Computed values

Crystal; System; Theory; Remark; Lower bound on the uptake rate on Ru(0001) relative to that on Al2O3 at 250 °C, as log10; Lower bound on the uptake rate on Ru(0001) relative to that on Al2O3 at 350 °C, as log10; Orders of magnitude by which uptake on Ru(0001) is faster than on Al2O3 at 250 °C, upper limit; Orders of magnitude by which uptake on Ru(0001) is faster than on Al2O3 at 350 °C, upper limit
bare Ru(0001) versus amorphous Al2O3 with 7.2 OH per nm²; initial uptake of (ethylcyclopentadienyl)(pyrrolyl)ruthenium with no inhibitor, precursor at 10 Pa; transition-state theory on r2SCAN+rVV10 (no better than guessing on published processes); "this method missed its lab check on sticking probabilities; first steps on ideal surfaces, not a film's selectivity; one patch of a glass that a learned potential made; the limits are for a further step that takes 1 s or no time; the slab has a lower form; this approach missed its lab check on selectivity; uptake on Al2O3 is rough; uptake on Ru(0001) may be too high"; 0.0; 0.0; 4.9; 4.9